Task: estimate the r2SCAN+rVV10 shifted to the HSE06 gap result for C<sub>20</sub>H<sub>14</sub>N<sub>4</sub>O<sub>4</sub> in P-1, triclinic.
Answer: n<sub>∞</sub> 2.04, high-frequency dielectric constant 4.15, refractive index at 589 nm 2.48, birefringence in the long-wavelength limit 0.975, birefringence value (Δn) at λ = 589 nm 1.874 and direct-transition absorption onset at α = 1 × 10⁴ cm⁻¹ 2.41 eV

Task: estimate the r2SCAN shifted to the HSE06 gap result for LiO<sub>2</sub> in Pbca, orthorhombic.
Answer: n<sub>∞</sub> 2.12, high-frequency dielectric constant 4.51, refractive index at 589 nm 2.67, birefringence in the long-wavelength limit 1.016, birefringence value (Δn) at λ = 589 nm 1.897 and direct-transition absorption onset at α = 1 × 10⁴ cm⁻¹ 1.98 eV

Q: What does r2SCAN shifted to the HSE06 gap give for KRaSiO<sub>3</sub>(OH) in P2<sub>1</sub>, monoclinic?
A: The n<sub>∞</sub> is 1.63, the high-frequency dielectric constant is 2.67, the refractive index at 589 nm is 1.65, the birefringence in the long-wavelength limit is 0.011, the birefringence value (Δn) at λ = 589 nm is 0.011 and the Abbe no. is 61.

Task: estimate the r2SCAN shifted to the HSE06 gap result for KNaAs2O6 in C2/c.
Answer: n<sub>∞</sub> 1.65, high-frequency dielectric constant 2.73, refractive index at 589 nm 1.67, birefringence in the long-wavelength limit 0.059, birefringence value (Δn) at λ = 589 nm 0.061 and Abbe no. 46

Task: estimate the r2SCAN+rVV10 shifted to the HSE06 gap result for Ba<sub>2</sub>LaNpS<sub>6</sub> in P2<sub>1</sub>/c, monoclinic.
Answer: n<sub>∞</sub> 2.45, high-frequency dielectric constant 5.98, refractive index at 589 nm 2.71, birefringence in the long-wavelength limit 0.047, birefringence value (Δn) at λ = 589 nm 0.174 and direct-transition absorption onset at α = 1 × 10⁴ cm⁻¹ 1.93 eV

Q: What does r2SCAN shifted to the HSE06 gap give for KNa2SnF8 in P2/m?
A: The n<sub>∞</sub> is 1.39, the high-frequency dielectric constant is 1.92, the refractive index at 589 nm is 1.40, the birefringence in the long-wavelength limit is 0.125, the birefringence value (Δn) at λ = 589 nm is 0.147 and the Abbe no. is 41.

Q: What does r2SCAN+U shifted to the HSE06 gap give for Li<sub>2</sub>CrSnF<sub>6</sub> in P1, triclinic?
A: The n<sub>∞</sub> is 1.61, the high-frequency dielectric constant is 2.59, the refractive index at 589 nm is 1.64, the birefringence in the long-wavelength limit is 0.033, the birefringence value (Δn) at λ = 589 nm is 0.039 and the Abbe no. is 33.

Task: estimate the r2SCAN+U shifted to the HSE06 gap result for Ga2V4O9 in C2/c.
Answer: n<sub>∞</sub> 2.21, high-frequency dielectric constant 4.90, refractive index at 589 nm 2.37, birefringence in the long-wavelength limit 0.122, birefringence value (Δn) at λ = 589 nm 0.251 and direct-transition absorption onset at α = 1 × 10⁴ cm⁻¹ 2.42 eV

Task: estimate the r2SCAN shifted to the HSE06 gap result for Ag<sub>8</sub>SnSe<sub>6</sub> in Pmn2<sub>1</sub>, orthorhombic.
Answer: n<sub>∞</sub> 3.01, high-frequency dielectric constant 9.08, refractive index at 589 nm 3.24, birefringence in the long-wavelength limit 0.024, birefringence value (Δn) at λ = 589 nm 0.123 and direct-transition absorption onset at α = 1 × 10⁴ cm⁻¹ 0.95 eV

Q: What does r2SCAN shifted to the HSE06 gap give for Rb3LaF6 in C2/m?
A: The n<sub>∞</sub> is 1.42, the high-frequency dielectric constant is 2.02, the refractive index at 589 nm is 1.43, the birefringence in the long-wavelength limit is 0.005, the birefringence value (Δn) at λ = 589 nm is 0.005 and the Abbe no. is 86.

Q: What does r2SCAN+rVV10 shifted to the HSE06 gap give for Ba(SH)<sub>2</sub> in P-3m1, trigonal?
A: The n<sub>∞</sub> is 1.80, the high-frequency dielectric constant is 3.24, the refractive index at 589 nm is 1.85, the birefringence in the long-wavelength limit is 0.048, the birefringence value (Δn) at λ = 589 nm is 0.063 and the Abbe no. is 25.

Task: estimate the r2SCAN+rVV10 shifted to the HSE06 gap result for C<sub>14</sub>H<sub>10</sub>F<sub>2</sub>N<sub>2</sub> in P2<sub>1</sub>/c, monoclinic.
Answer: n<sub>∞</sub> 1.95, high-frequency dielectric constant 3.81, refractive index at 589 nm 2.12, birefringence in the long-wavelength limit 0.753, birefringence value (Δn) at λ = 589 nm 1.014 and Abbe no. 5.8

Task: estimate the r2SCAN+rVV10 shifted to the HSE06 gap result for Cs<sub>2</sub>RbIrCl<sub>6</sub> in Fm-3m, cubic.
Answer: n<sub>∞</sub> 1.76, high-frequency dielectric constant 3.08, refractive index at 589 nm 1.78, Abbe no. 37, direct-transition absorption onset at α = 1 × 10⁴ cm⁻¹ 5.70 eV and computed absorption edge offset above E<sub>g</sub> 2.05 eV

Task: estimate the r2SCAN shifted to the HSE06 gap result for La3Y13O24 in P1.
Answer: n<sub>∞</sub> 1.90, high-frequency dielectric constant 3.62, refractive index at 589 nm 1.93, birefringence in the long-wavelength limit 0.001, birefringence value (Δn) at λ = 589 nm 0.001 and Abbe no. 42

Task: estimate the r2SCAN shifted to the HSE06 gap result for Cs<sub>3</sub>NdMo<sub>3</sub>O<sub>12</sub> in Pnma, orthorhombic.
Answer: n<sub>∞</sub> 1.82, high-frequency dielectric constant 3.33, refractive index at 589 nm 1.86, birefringence in the long-wavelength limit 0.029, birefringence value (Δn) at λ = 589 nm 0.031 and Abbe no. 34

Task: estimate the r2SCAN shifted to the HSE06 gap result for anorthite (CaAl<sub>2</sub>Si<sub>2</sub>O<sub>8</sub>) in P-1, triclinic.
Answer: n<sub>∞</sub> 1.57, high-frequency dielectric constant 2.46, refractive index at 589 nm 1.58, birefringence in the long-wavelength limit 0.017, birefringence value (Δn) at λ = 589 nm 0.017 and Abbe no. 75
When it is measured, the refractive index is 1.583 (anorthite, at 589 nm) and the size of the birefringence is 0.013 (anorthite, single crystal, at 589 nm).

Q: What does r2SCAN+rVV10 shifted to the HSE06 gap give for K<sub>3</sub>Ce<sub>2</sub>TmS<sub>6</sub> in C2/m, monoclinic?
A: The n<sub>∞</sub> is 2.01, the high-frequency dielectric constant is 4.02, the refractive index at 589 nm is 2.06, the birefringence in the long-wavelength limit is 0.097, the birefringence value (Δn) at λ = 589 nm is 0.114 and the Abbe no. is 24.

Task: estimate the r2SCAN+rVV10 shifted to the HSE06 gap result for K2PdI4 in I4/mmm.
Answer: n<sub>∞</sub> 2.00, high-frequency dielectric constant 4.01, refractive index at 589 nm 2.16, birefringence in the long-wavelength limit 0.373, birefringence value (Δn) at λ = 589 nm 0.542 and direct-transition absorption onset at α = 1 × 10⁴ cm⁻¹ 2.72 eV

Q: What does r2SCAN shifted to the HSE06 gap give for Ag<sub>2</sub>O<sub>3</sub> in Fdd2, orthorhombic?
A: The n<sub>∞</sub> is 3.06, the high-frequency dielectric constant is 9.35, the refractive index at 589 nm is 3.89, the birefringence in the long-wavelength limit is 0.433, the birefringence value (Δn) at λ = 589 nm is 0.356 and the direct-transition absorption onset at α = 1 × 10⁴ cm⁻¹ is 2.01 eV.

Task: estimate the r2SCAN shifted to the HSE06 gap result for Na<sub>3</sub>MnNp<sub>2</sub>N<sub>6</sub> in C2/m, monoclinic.
Answer: n<sub>∞</sub> 2.60, high-frequency dielectric constant 6.78, refractive index at 589 nm 2.88, birefringence in the long-wavelength limit 0.805, birefringence value (Δn) at λ = 589 nm 1.083 and direct-transition absorption onset at α = 1 × 10⁴ cm⁻¹ 2.38 eV

Q: What does r2SCAN shifted to the HSE06 gap give for Al10Ge2O19 in Cmc21?
A: The n<sub>∞</sub> is 1.64, the high-frequency dielectric constant is 2.70, the refractive index at 589 nm is 1.66, the birefringence in the long-wavelength limit is 0.014, the birefringence value (Δn) at λ = 589 nm is 0.015 and the Abbe no. is 63.

Task: estimate the r2SCAN shifted to the HSE06 gap result for AgBi<sub>3</sub>O<sub>4</sub>Cl<sub>2</sub> in Amm2, orthorhombic.
Answer: n<sub>∞</sub> 2.22, high-frequency dielectric constant 4.93, refractive index at 589 nm 2.30, birefringence in the long-wavelength limit 0.100, birefringence value (Δn) at λ = 589 nm 0.110 and Abbe no. 22

Q: What does r2SCAN+rVV10 shifted to the HSE06 gap give for GaTeI<sub>7</sub> in Pc, monoclinic?
A: The n<sub>∞</sub> is 2.41, the high-frequency dielectric constant is 5.80, the refractive index at 589 nm is 2.78, the birefringence in the long-wavelength limit is 0.113, the birefringence value (Δn) at λ = 589 nm is 0.182 and the direct-transition absorption onset at α = 1 × 10⁴ cm⁻¹ is 2.56 eV.

Q: What does r2SCAN+rVV10 shifted to the HSE06 gap give for SrTl<sub>2</sub>Po<sub>2</sub> in R-3m, rhombohedral?
A: The n<sub>∞</sub> is 3.24, the high-frequency dielectric constant is 10.5, the refractive index at 589 nm is 4.20, the birefringence in the long-wavelength limit is 0.176, the birefringence value (Δn) at λ = 589 nm is 0.395 and the direct-transition absorption onset at α = 1 × 10⁴ cm⁻¹ is 1.99 eV.

Task: estimate the r2SCAN shifted to the HSE06 gap result for Rb<sub>2</sub>IrTe<sub>3</sub>O<sub>12</sub> in C2/m, monoclinic.
Answer: n<sub>∞</sub> 2.11, high-frequency dielectric constant 4.46, refractive index at 589 nm 1.95, birefringence in the long-wavelength limit 0.209, birefringence value (Δn) at λ = 589 nm 0.314 and direct-transition absorption onset at α = 1 × 10⁴ cm⁻¹ 1.61 eV

Q: What does r2SCAN+U shifted to the HSE06 gap give for FeCr<sub>2</sub>Ti<sub>3</sub>(PO<sub>4</sub>)<sub>6</sub> in P1, triclinic?
A: The n<sub>∞</sub> is 1.97, the high-frequency dielectric constant is 3.87, the refractive index at 589 nm is 1.88, the birefringence in the long-wavelength limit is 0.181, the birefringence value (Δn) at λ = 589 nm is 0.066 and the direct-transition absorption onset at α = 1 × 10⁴ cm⁻¹ is 1.04 eV.

Task: estimate the r2SCAN shifted to the HSE06 gap result for Ta<sub>2</sub>NbO<sub>7</sub>F in Cmmm, orthorhombic.
Answer: n<sub>∞</sub> 2.21, high-frequency dielectric constant 4.90, refractive index at 589 nm 2.30, birefringence in the long-wavelength limit 0.382, birefringence value (Δn) at λ = 589 nm 0.455 and Abbe no. 20

Task: estimate the r2SCAN shifted to the HSE06 gap result for BaSrHfZrO<sub>6</sub> in P2<sub>1</sub>, monoclinic.
Answer: n<sub>∞</sub> 2.00, high-frequency dielectric constant 4.00, refractive index at 589 nm 2.04, birefringence in the long-wavelength limit 0.011, birefringence value (Δn) at λ = 589 nm 0.012 and Abbe no. 40

Task: estimate the r2SCAN+rVV10 shifted to the HSE06 gap result for Ce<sub>2</sub>NI<sub>3</sub> in C2/m, monoclinic.
Answer: n<sub>∞</sub> 2.36, high-frequency dielectric constant 5.57, refractive index at 589 nm 2.08, birefringence in the long-wavelength limit 0.283, birefringence value (Δn) at λ = 589 nm 0.321 and direct-transition absorption onset at α = 1 × 10⁴ cm⁻¹ 1.60 eV

Q: What does r2SCAN shifted to the HSE06 gap give for Sr<sub>3</sub>IrO<sub>6</sub> in P2<sub>1</sub>/c, monoclinic?
A: The n<sub>∞</sub> is 2.24, the high-frequency dielectric constant is 5.03, the refractive index at 589 nm is 2.57, the birefringence in the long-wavelength limit is 0.055, the birefringence value (Δn) at λ = 589 nm is 0.205 and the direct-transition absorption onset at α = 1 × 10⁴ cm⁻¹ is 2.30 eV.

Task: estimate the r2SCAN+U shifted to the HSE06 gap result for Cr<sub>7</sub>TiO<sub>12</sub> in P1, triclinic.
Answer: n<sub>∞</sub> 2.35, high-frequency dielectric constant 5.52, refractive index at 589 nm 2.61, birefringence in the long-wavelength limit 0.072, birefringence value (Δn) at λ = 589 nm 0.296 and direct-transition absorption onset at α = 1 × 10⁴ cm⁻¹ 2.08 eV

Q: What does r2SCAN shifted to the HSE06 gap give for RbPaVO<sub>5</sub> in C2/c, monoclinic?
A: The n<sub>∞</sub> is 2.03, the high-frequency dielectric constant is 4.10, the refractive index at 589 nm is 2.26, the birefringence in the long-wavelength limit is 0.147, the birefringence value (Δn) at λ = 589 nm is 0.342 and the direct-transition absorption onset at α = 1 × 10⁴ cm⁻¹ is 2.35 eV.